Computed values

Calculations on Sn substituting for Ge in Zr5Ge3 [P63/mcm] (1 in 12) with r2SCAN yield a lattice constant a of 8.113 Å, a c-axis length of 5.637 Å, an average distance from the dopant site to its 11 nearest neighbors of 3.021 Å and a per-atom volume change ΔV/V<sub>0</sub> of 1.273 %.